Computed values

EAM (force field) run on Fe2NiW (space group P4/mmm, No. 123), external pressure of 2.5 GPa (remark: doubtful: it relaxed to a cell whose proportions differ from the given one's by over 8%) finished: mean atomic volume = 11.9 Å3/atom
r2SCAN meta-GGA run on Ag3SeO4F (space group P-43m) finished: lowest zone-centre optic mode frequency (negative when imaginary) = 30.83 1/cm